Computed values

* Ba3Au (Cmcm, orthorhombic): HSE06 hybrid DFT theoretical band gap 0.00 eV
* NaLiMgZrSe4 (P2/m): HSE06 hybrid DFT theoretical band gap 1.34 eV
* delafossite copper indium oxide (R-3m, rhombohedral): r2SCAN meta-GGA theoretical band gap 0.68 eV
* Cu2ZnTiS4 (Pmn2_1, orthorhombic): r2SCAN meta-GGA theoretical band gap 1.07 eV
* WRu3CoSi5 (110) surface (P4mm, tetragonal), 6.2 Å film: r2SCAN meta-GGA theoretical band gap 0.00 eV
* ordered Ga0.25Al0.75As0.75Sb0.25 (11-20) surface (P3m1, trigonal), 10.2 Å film: HSE06 hybrid DFT theoretical band gap 1.67 eV
* TiCoPt2Al2 (Pm, monoclinic): HSE06 hybrid DFT theoretical band gap 0.00 eV
* ScTa6Nb2 (Immm, orthorhombic): r2SCAN meta-GGA theoretical band gap 0.00 eV
* FrRb2TaTe4 (100) surface (I-42m, tetragonal), 8.7 Å film: DFT (PBEsol) theoretical band gap 1.39 eV
* Hf2Co2In, film with its surfaces parallel to the (100) planes, about 7 Å thick (on the ordered crystal's own axes): HSE06 hybrid DFT theoretical band gap 0.00 eV
* ordered Au2Sn0.5Si0.25Ge0.25Sb (C2/m, monoclinic): HISS theoretical band gap 0.00 eV
* SrAuP (001) surface (P2_13, cubic), 6.5 Å film: HSE06 hybrid DFT theoretical band gap 0.44 eV
* MnPdNiGa (100) surface (I-4m2, tetragonal), 9.5 Å film: HSE06 hybrid DFT theoretical band gap 0.00 eV
* ordered HgSi0.25Ge0.75S (Cm, monoclinic): HSE06 hybrid DFT theoretical band gap 0.00 eV
* MgSn2As2, (11-20) film, about 8 Å thick (on the ordered crystal's own axes), with Zn for the outermost Sn: r2SCAN meta-GGA theoretical band gap 0.18 eV
* La2Cu3Ga6 (10-10) surface (P-62m, hexagonal), 13.1 Å film: HSE06 hybrid DFT theoretical band gap 0.00 eV
* ZrPtSe4 (C2/m, monoclinic): rVV10 theoretical band gap 0.23 eV
* Cd2ZnSe3, film with its surfaces parallel to the (110) planes, about 8 Å thick ({21-30} on the underlying hexagonal axes), with Te for the outermost Se: DFT (PBEsol) theoretical band gap 1.66 eV
* CaCu2O3 (Pmmn): DFT (PBEsol) theoretical band gap 0.00 eV
* Li3PSSe3 (Cm, monoclinic): HSE06 hybrid DFT theoretical band gap 3.17 eV
* NbIr (P21/m), (001) surface, 19.5 Å film: HSE06 hybrid DFT theoretical band gap 0.00 eV; vs experimental value: bulk NbIr (phase not stated): band gap = 0 eV (a metal, no gap)
* Mg2ScSn3, (100) film, about 9 Å thick ({110} on the underlying tetragonal axes): DFT-LDA theoretical band gap 0.00 eV
* calcium pyrotantalate (110) surface (C2/m, monoclinic), 10.9 Å film: DFT (PBEsol) theoretical band gap 4.16 eV
* KNaMnH6 (F-43m, cubic): DD-r²SCANH theoretical band gap 5.58 eV
* magnesium telluride (R-3m, rhombohedral), free-standing 2D crystal, 2 layers: HSE06+D3 theoretical band gap 3.37 eV; vs experimental value: bulk MgTe (phase not stated): band gap = 3.5 eV (approximate value)
* FeCo7 (P-6m2), (11-20) surface, 6.1 Å film: HSE06 hybrid DFT theoretical band gap 0.00 eV
* Hf2CoAu (P2_1/m, monoclinic): rMS-RPBEl theoretical band gap 0.00 eV
* PtPb2 (I4/mcm), (100) surface, 10.5 Å film: HSE06 hybrid DFT theoretical band gap 0.00 eV
* Ni2Pd2Au3In2 (Cm): r2SCAN meta-GGA theoretical band gap 0.00 eV
* CrCoB (110) surface (Fmmm, orthorhombic), 3.5 Å film: PBEsol+SOC (remark: doubtful) theoretical band gap 0.00 eV
* ordered Zr0.25Ti0.75Se2 (R-3m, rhombohedral), free-standing 2D crystal, 1 layer: HSE06+D3(BJ) (remark: doubtful) theoretical band gap 0.32 eV
* BaIr2In5 (Immm), (100) surface, 6.5 Å film: HSE06 hybrid DFT theoretical band gap 0.00 eV